DFT results

At the r2SCAN+D4 level, rhombohedral I1 Nb1 O6 [R-3, #148] shows a net moment of 0.00 μB/atom.

At the HSE06+D3 level, tetragonal Cu1 Ga1 I4 [I-4, #82] shows a net moment of 0.00 μB/atom.

At the HSE06+D3 level, CdGa2Se2S2 [C2] shows a net moment of 0.00 μB/atom.

According to DFT (r2SCAN), monoclinic Cu1 Lu8 Na7 S16 [Cm, #8] has a net moment of 0.00 μB/atom.